First-principles data

amorphous InGaZnO4, 14 O atoms (those within 4 Å of the defect) at an O vacancy (charge 0; the missing O was bonded to 2 In, 1 Ga and 1 Zn; nearest metals In at 1.8 Å, Zn at 1.9 Å, Ga at 2.2 Å, In at 2.7 Å and Zn at 3.2 Å); DFT-r2SCAN (remark: not checked against measurements; a learned potential made the glass); mean initial-state O 1s binding-energy shift (relative to the same atoms without the defect) 0.03 eV
hcp Ru (space group P63/mmc), r2SCAN structure; DFT-r2SCAN; product ρλ of resistivity and mean free path (constant mean free path, along a) 5.15 ×10⁻¹⁶ Ω m²; product ρλ of resistivity and mean free path (constant mean free path, along c) 3.79 ×10⁻¹⁶ Ω m²; product ρλ of resistivity and mean free path (constant mean free path, from the conductivity's mean over directions) 4.60 ×10⁻¹⁶ Ω m²
Si, boron–carbon defect pair (B_Si–C_i), ground-state configuration in each charge state; DFT-HSE06; transition level above the valence band top at a hydrostatic volume change of -1.5% (0/-1) 1.090 eV; transition level above the valence band top at a hydrostatic volume change of +1.5% (0/-1) 1.124 eV; transition level above the valence band top at -1% strain under uniaxial stress along [110] in the most favourable orientation (0/-1) 1.012 eV
a-In–Ga–Zn–O with cation ratio In:Ga:Zn = 5:1:3, O atom (bonded to 2 In, 1 Ga and 1 Zn; 3.08 Å from the defect) at an O vacancy (charge 0; the missing O was bonded to 1 Ga and 2 Zn; nearest metals Ga at 1.6 Å, Zn at 1.7 Å, Zn at 1.7 Å, Zn at 3.0 Å and Zn at 3.2 Å); HSE06 on r2SCAN geometries (remark: such values missed their lab check; a learned potential made the glass); quadrupole coupling C_Q of ¹⁷O 1.90 MHz